DFT results

tetragonal germanium oxide, Al-for-Ge substitution neighboring an Al-for-Ge substitution, charge 0, spin 1, about Cs symmetry, nucleus: Ge with 6 O at 1.83 to 1.97 Å, 1.97 Å from the atom with the most spin; PBEsol on HSE06 geometries (remark: not a gapped ground state in this method); ⁷³Ge quadrupolar coupling constant 16.3 MHz; Voronoi spin population of the atom -0.006 electrons